Computed values

compound & space group & system & theory & remark & result \\
\hline
fluorinated wz-ZnO(10-10), 11.9 F/nm² & - & etch step HBr(g) → Br (on 2 Zn) + H (on 1 O), with the surface's O-Zn formed, and F-Zn and O-Zn parted (HBr splitting its H-Br bond, starting over Zn and O), 1.34 nm² supercell & HSE06-D3(BJ)//r2SCAN+rVV10 & the surface is metastable, as it has a lower form & calculated E_gap (thin slab, incl. surface states, before reaction) 3.03 eV; slab HOMO energy vs. vacuum before the reaction step -8.91 eV; lowest unoccupied orbital energy of the initial slab on the absolute vacuum scale -5.89 eV; calculated band gap of the thin slab with adsorbed products, including surface states 2.94 eV \\
hydrolytic cleavage of the tungsten–oxygen bond of the WO3 model compound WO2(OH)-OWO2OH by H3O⁺ in aqueous acid & - & extra explicit H2O: 6, etchant: 1 mol/L, reaction type: hydrolysis & r2SCAN-D4/SMD//B3LYP-D4 & this method missed its lab check; the change with temperature is unreliable; the metal has fewer neighbors than in many solids, so may react far more easily than its film; the metal may hold too few waters; ωB97M-V's barriers on metals are below measured ones; forms with a further bridge, which can be much lower, were left out & log10 of the per-bond transition state theory rate in s⁻¹ at 80 °C in 1 M etchant 4.8; log10 of the per-bond transition state theory rate in s⁻¹ at 160 °C in 1 M etchant 6.3 \\
WO3 with an amorphous structure & - & reaction W-O + H2 → W-H + H-O of one molecule with one W-O bond, single typical site, bond length 2.02 Å, target W coordination: 5 O, leaving O coordination: 2 W, bond angle at O: 170°, molecule alongside but not yet reacted & r2SCAN+rVV10 & a learned potential made the glass; its cells are open ones, with large voids & W···O separation of the attacked centre and the leaving atom 2.02 Å; distance between the attacked W and the attacking H of the molecule 3.25 Å; distance between the attacking H of the molecule and the transferred H 0.75 Å; O(leaving)–H(transferred) distance 2.98 Å \\
reaction Al(CH3CH(CH2)CH3)2* + ZrCpCl3* → Al(CH3CH(CH2)CH3)2Cl* + ZrCpCl2* on Al-terminated D023-ZrAl3(110) & - & - & optB88-vdW//rev-vdW-DF2 & this method puts whole depositions too far uphill & reaction energy for separately adsorbed reactants and products -0.37 eV \\
c-In2O3 & - & nitrogen interstitial, net magnetization 2 μB (q = +1), 1 μB (q = 0) & HSE06 hybrid DFT & - & E(+1/0) - E_VBM 2.21 eV; E_CBM - E(+1/0) 0.40 eV \\
amorphous phase of In-Ga-Zn-O with 4:1:1 cation stoichiometry & - & In atom (bonded to 5 O; 3.48 Å from the defect) at an O vacancy (charge +2; the missing O was bonded to 2 In and 1 Ga; nearest metals Ga at 2.2 Å, In at 2.3 Å, In at 2.4 Å, Zn at 3.0 Å and In at 3.0 Å) & r2SCAN meta-GGA & such values missed their lab check, which had only other elements; a learned potential made the glass; includes a lasting rearrangement of the glass; the sign means little, as η is near 1 & ¹¹⁵In quadrupolar coupling constant C_Q -152 MHz; η (EFG) 0.95 \\
reaction SiH2Cl2* → SiHCl2* + H* on Si-terminated MnP-type RhSi(011) (axes b < a < c) precovered with 4.4 CH2CHCH2 per nm² & - & 1.58 nm² surface supercell & harmonic transition-state theory on optB88-vdW//rev-vdW-DF2 & the same calculation in rev-vdW-DF2 missed its lab check on clean surfaces' barriers; the layer rearranges into a higher form than its reference, and a lower one may exist; DFT didn't follow the whole path & log10(k_f/s⁻¹) at 200 °C -3.0; log10(k_f/s⁻¹) at 300 °C -0.5; log10(k_f/s⁻¹) at 400 °C 1.3; log10 of the reverse reaction rate per site in s⁻¹ at unit coverages and 300 °C -0.3; log₁₀ of the reaction probability per gas-surface collision at 300 °C, without blocking by the layer -12.1 \\
InAlP2 (P-4m2) with 3.12% of the P sites occupied by Si (6.8×10²⁰ cm⁻³) & - & ordered alloy, neutral dopants in a periodic supercell, undoped r2SCAN lattice parameters, without SOC & r2SCAN meta-GGA & not checked against measurements; its carriers are neither clearly free nor bound & spin magnetic moment per dopant atom 0.96 Bohr magnetons; local magnetic moment of Si 0.13 Bohr magnetons; magnetic moment on the atoms neighboring Si 0.10 Bohr magnetons \\
amorphous In-Ga mixed oxide with a molar In-to-Ga ratio of 2:1 & - & O atom (bonded to 3 In and 2 Ga; 3.26 Å from the defect) at an O vacancy holding one H (charge -1; as H on metal; the missing O was bonded to 2 In and 2 Ga; nearest metals In at 1.9 Å, Ga at 1.9 Å, Ga at 2.1 Å, In at 2.6 Å and Ga at 3.5 Å) & LAK on r2SCAN geometries & such values missed their lab check; a learned potential made the glass; metals trap two of the electrons, and in HSE06 such forms are almost never as stable as charge +1 & C_Q(¹⁷O) 1.95 MHz \\
NbN & Fm-3m & under a constant hydrostatic tension of 2 GPa, in tension along [111], other stresses relaxed, stress and strain counted from the hydrostatic state & r2SCAN meta-GGA & in r2SCAN the structure is unstable, or nearly so, even before it's strained & length of the most stretched Nb–N bond at 42.5% tensile strain 2.457 Å; length of the most stretched Nb–N bond at 45% tensile strain 2.480 Å; length of the most stretched Nb–N bond at 47.5% tensile strain 2.502 Å; length of the most stretched Nb–N bond at 50% tensile strain 2.525 Å; length of the most stretched Nb–N bond at 52.5% tensile strain 2.548 Å; length of the most stretched Nb–N bond at 55% tensile strain 2.571 Å \\
bilayer of GaSe-type Ga2SSe (S-Ga-Ga-Se from the bottom) on SnS2 in AbC AbbA stacking & - & stacking listed bottom to top, anions in uppercase, layers strained to a common in-plane lattice constant & rev-vdW-DF2 with spin-orbit coupling & not checked against measurements & VBM relative to the vacuum level above (at 0.21 of the way from Γ to K) -5.955 eV; VBM weight on layer 1 from the bottom 12 %; VBM weight on layer 2 from the bottom 88 %; conduction band edge at M with respect to the vacuum level above the slab -5.141 eV; layer-projected weight of the conduction band minimum (CBM) on layer 1 from the bottom 96 %; layer-projected weight of the conduction band minimum (CBM) on layer 2 from the bottom 4 % \\
Be at the Σ5 (210)/[001] symmetric tilt GB in body-centred cubic Mo & - & solute coverage of one atom per 0.89 nm² & r2SCAN meta-GGA & not checked against measurements & free surface segregation energy E_seg (bulk Mo substitutional reference, most stable site on either fracture surface, exothermic negative) -1.53 eV \\